| crystal | space group | system | functional | remark | result |
|---|---|---|---|---|---|
| strontium tin sulfide (SrSnS₃) | R3̄ | (112̄0) surface, 6.8 Å film | r2SCAN+rVV10 | - | calculated direct band gap 1.690 eV |
| Y₃RhPd₂InSn₂ | Amm2 | (010) surface, 19.9 Å film | SOGGA | doubtful: it includes the strain energy of another functional's geometry | surface energy per unit area 1.50 J/m^2 |
| titanium niobium germanide (Ti₃NbGe₈) | C222 | tungsten substitutional on titanium (site 2 of 2), 1 in 6 | r2SCAN+SOC | - | N(E) within ~0.4 eV of E_F 0.367 states/eV per atom |
| CrP4 | - | (001) film, about 11 Å thick | LDA | - | work function 5.38 eV |
| Ir-Zn compound Ir₇Zn | Fm3̄m | - | r²SCAN | doubtful | N(E) within ~0.4 eV of E_F 0.748 states/eV per atom |
| SrRuRhP2 | I-4m2 | (100) surface, 5.9 Å film | r²SCAN | - | work function 4.09 eV |
| ZrTi4Mn | C2/m | - | HSE | - | N(E) within ~0.4 eV of E_F 0.535 states/eV per atom |
| Sr3PdP4 | Immm | - | BEEF-vdW | - | N(E) within ~0.4 eV of E_F 0.289 states/eV per atom |
| MoNi2Si3 | R3m | (11-20) surface, 7.5 Å film | GGA-PBEsol | - | work function 4.75 eV |
| Mg-Cu compound Mg₅Cu | - | (10-10) film, about 9 Å thick ({11-20} on the underlying hexagonal axes), with In for the outermost Mg | TM | - | N(E) within ~0.2 eV of E_F 0.430 states/eV per atom |
| lanthanum bismuth telluride (La₂BiTe) | R3̄m | - | MVS | - | N(E) within ~0.2 eV of E_F 0.462 states/eV per atom; average v_F 5.784 10⁵ m/s |
| lanthanum copper oxide (LaCuO₃) | P2₁/c | neutral oxygen vacancy (site 3 of 3), 40-atom cell, from the pure elements | SevenNet-0+D3(BJ) (machine-learned potential) | - | E_f 0.95 eV |